Ga2AlAs3 [P3m1], (11-20) surface, 6.1 Å film by r²SCAN -> electron affinity (EA) 4.8 eV
B20 nickel monosilicide(001) surface, 6.7 Å slab by r²SCAN -> surface formation energy 0.9 J/m2
CuNiRh4S8 [F-43m] by r²SCAN (remark: doubtful: the average over energy may be far from the value at the Fermi level itself, and can even change the other way) -> N(E) within ~0.4 eV of E_F 0.594 states/eV per atom
Hg2MgN2 [No. 164], neutral N vacancy (V_N), 35-atom cell, chemical potentials of the pure elements by r²SCAN -> formation energy E_f -3.1 eV
carborundum [No. 156], neutral C vacancy (V_C) (site 2 of 3), 24-atom simulation cell by GFN1-xTB (tight binding) -> calculated maximum gap around the Fermi energy 0.231 eV, calculated energy separation between the highest filled and lowest empty states 0.082 eV [lab value: undoped SiC (6H, P63mc): band gap 2.9 eV]
Cd4AuAg3Sb4 [No. 215] by LDA (remark: doubtful: it includes the strain energy of another functional's geometry) -> energy relative to the composition-weighted average of AuCdSb and AgCdSb in their F-43m forms 0.601 meV per atom
W [Im-3m] by r²SCAN+rVV10 -> N(E) within ~0.2 eV of E_F 0.389 states/eV per atom, mean Fermi speed 8.652 10⁵ m/s
GaAl2P2As(11-20) surface [No. 156], 7.9 Å slab by LDA -> electron affinity (EA) 4.3 eV
tin antimonide, thin film exposing the (100) face, ≈15 Å thick, Sn → Si substitution at the outermost Sn sites by PBE -> electron work function 4.5 eV
cadmium tin diarsenide(11-20) surface [No. 166], 4.0 Å slab by rSCAN -> electron affinity (EA) 4.0 eV [lab value: CdSnAs2 (I-42d): electron affinity 4.9 eV]
TiWS2Se2 [No. 8] by PBE+D3(BJ) -> average interlayer spacing 6.009 Å
Sn2S3Se(110) surface [No. 44], 15.7 Å slab by LAK (remark: doubtful: it includes the strain energy of another functional's geometry) -> surface formation energy 0.3 J/m2
MgS2(11-20) surface [No. 166], 5.9 Å slab by rVV10 -> IP 4.9 eV
SnSiO4(100) surface [No. 113], 4.5 Å slab by PBE+D3 -> electron affinity (EA) 5.5 eV
tungsten(IV) telluride, nanosheet by r²SCAN+SOC -> electron work function 4.4 eV
Nb8CN7 [P-3m1] by PBE -> density 8.230 g/cm3, avg. NN distance r_NN 2.209 Å, unit-cell parameter a 5.994 Å, c lattice constant 5.533 Å, average distance from N to its 6 nearest neighbors 2.217 Å, average distance from C to its 6 nearest neighbors 2.206 Å
zinc-blende ZnSe(110) surface, 6.1 Å slab by PBE -> avg. NN distance r_NN 2.430 Å, slab thickness d between the centres of the outermost atoms 4.340 Å, shortest interatomic distance d_min 2.412 Å
ZnMg3S3Te [No. 38] by MACE-MPA-0 (machine-learned potential) -> formation energy from the elements -1.1 eV atom⁻¹
Mg4AsBr3Cl2 [No. 189], Cu incorporated on the Mg sublattice (Cu_Mg) (next to 2 As and 3 Br), 25% Cu-doped by PBEsol (remark: doubtful) -> net μ_spin per cell 0.200 Bohr magnetons, largest atomic spin magnetic moment 0.052 Bohr magnetons
TiMg2GeO6 [No. 146] by PBE -> m_h* (harmonic average over directions) 1.704 m_e, energy relative to the composition-weighted average of MgGeO3 and MgTiO3 in their R-3 forms 23.26 meV per atom
AlGaInP3 [No. 44] by r²SCAN -> calculated smallest direct gap 1.776 eV
cesium hexabromoplatinate(IV), thin film exposing the (110) face, ≈8 Å thick, Br → I substitution at the outermost Br sites by PBEsol -> IP 5.6 eV
Zn2YLaCs2Te6 [No. 12] by PBE -> density 4.927 g/cm3, avg. NN distance r_NN 2.977 Å, unit-cell parameter a 17.30 Å, unit-cell parameter b 4.518 Å, c lattice constant 11.99 Å, conventional unit cell angle β 90.75 deg
Bi2Sb2Se3Te3 [Cm] by PBE+D3(BJ) -> formation energy from the elements -0.2 eV atom⁻¹